DFT results

According to r2SCAN, tetragonal Ti4NbAl3 intermetallic in P4/mmm has a CIELAB lightness L* of 81, a CIELAB a* (+ red, − green) of 1, a CIELAB b* (+ yellow, − blue) of 4 and a colour coordinate C* (CIELAB) of 4.